Computed values

| Crystal | Space group | System | Theory | Volume [Å³ per atom] |
|---|---|---|---|---|
| ordered Mg₀.₂₅Zn₀.₇₅O | Cm | uniaxially strained by -1% along [001] | rigid-ion Morse (force field) | 11.7 |